| Formula | Symmetry | System | Theory | a-axis lattice constant [Å] | c-axis lattice parameter [Å] | avg. dopant–NN distance (6 neighbors) [Å] | Volume change per atom [%] |
|---|---|---|---|---|---|---|---|
| N2NbV | P-6m2 | C-for-N substitution (next to 6 V), 1 of 24 replaced | r2SCAN meta-GGA | 2.884 | 16.05 | 2.080 | 0.159 |